First-principles data

At the r2SCAN+rVV10 level, Li2MgGe3 (lithium magnesium germanide) in Cmcm, no. 63 shows a volume of 18.5 Å³/atom. According to r2SCAN+U, NaCr(SeO3)2 in P3, no. 143 has a shear modulus of 35 GPa and a Young's modulus of 83 GPa.